DFT results

| formula | space group | case | method | computed E_gap [eV] | observed |
|---|---|---|---|---|---|
| In4P3As | Cm | +0.5% biaxial strain in the (010) plane | HSE06@PBE | 0.94 | - |
| AgCuAl2 | P4mm | +3% uniaxial strain along [100], other dimensions held | PBE | 0.00 | - |
| rhombohedral Sb | - | pressurized to 1 GPa | PBEsol | 0.00 | Sb (amorphous) at ambient pressure: band gap = 0.1 eV |
| Ca3SiGe5 | R3 | (0001) in-plane biaxial strain of -0.8% | PBE+D3(BJ) | 0.00 | - |
| alpha-quartz BeF2 | P3121 | +0.75% shear strain between [11-20] and [0001] | HSE06@PBE | 10.43 | - |
| ZrTi3O8 | C222 | +2.4% biaxial strain in the (010) plane | HSE03 | 3.27 | - |
| HfTiO4 | P-421m | +4.5% shear strain between [100] and [001] | PBE | 2.30 | HfTiO4 (orthorhombic, Pbcn): optical gap = 3.42 eV (film, annealed, indirect allowed transition, XPS Hf:Ti 0.38:0.62, optical absorption) |
| NbMoRuCo | Pmmm | (100) in-plane biaxial strain of -1% | PBE | 0.00 | - |
| TaTiWMo | Pmmn | -3% uniaxial deformation along [100] | PBE | 0.00 | - |
| HfZr2Se6 | C2/m | - | LDA | 0.00 | - |
| Sc2SeTe2 | - | 2D form, uniaxial strain ε_yy = +2%, y in-plane and ⊥ shortest lattice vector | HSE06 | 1.45 | - |
| Na4NBr | P-6m2 | - | PBE | 0.00 | - |